Calculated properties

A sheet of TaNbAgS4 in P3m1 (1 layer) was studied in rVV10 (remark: doubtful), where its WF equals 5.91 eV. A (001)-oriented slab of Ir2RhAl8 (about 11 Å thick (on the ordered crystal's own axes)) was studied in DFT-PBEsol, where its WF equals 4.67 eV. the NiAgBi2(11-20) surface in P-3m1 (12.9 Å film) was studied in DFT-PBEsol, where its WF equals 4.35 eV. Within LAK, Bi incorporated on the Te sublattice (next to 2 Hf and 1 Zr) in a sheet of HfZrS2Te2 (25% Bi) is found to have a WF of 5.21 eV. Within DFT-PBEsol, the Pu2TaRh9(0001) surface in P-3m1 (13.6 Å film) is found to have a WF of 4.05 eV. the Hf2Co4Ga3(0 1 0) surface in C2/m (4.3 Å film) was studied in DFT-PBEsol, where its WF equals 4.23 eV. Within DFT-r2SCAN, the (101) surface of BaCaZn in P4/nmm (11.1 Å film) is found to have a WF of 2.84 eV. the Ru2CoCuAl2(1 1 0) surface in P4/mmm (6.1 Å film) was studied in DFT-r2SCAN (remark: doubtful), where its WF equals 4.86 eV. The (100) surface of CrRu3 in Imm2 (8.0 Å film) was studied in DFT-PBEsol, where its WF equals 4.42 eV. Within DFT-PBEsol, the Ta3TiC2Sn2(11-20) surface in P3m1 (8.0 Å film) is found to have a WF of 4.05 eV. Within r²SCAN+SOC, the (010) surface of Sr2AgAl in P21/m (9.3 Å film) is found to have a WF of 2.83 eV. the BaMgAuZn(11-20) surface in R3m (7.0 Å film) was studied in HSE12s+SOC, where its WF equals 2.98 eV.